DFT results

hcp Ru (10-13)[1-210] symmetric tilt grain boundary containing Cu, solute at the Ru site with the most free volume, 1 atom per 0.67 nm² / r2SCAN meta-GGA (remark: this method missed its lab check) / segregation energy from a substitutional site in bulk Ru (negative if bound): -0.28 eV